| Formula | System | Functional | Remark | In 3d core-level binding energy shift relative to the In average in the defect-free film [eV] |
|---|---|---|---|---|
| InGaZnO4 (amorphous, low density, 5.24 g/cm³) | In atom (neighbours O at 2.06, 2.13, 2.20, 2.26, 2.30 and 2.32 Å; nearest metal Ga at 3.06 Å), pristine, quenched model 3 | HSE06 ΔSCF on r2SCAN geometries | not checked against measurements; a learned potential made the glass | -0.54 |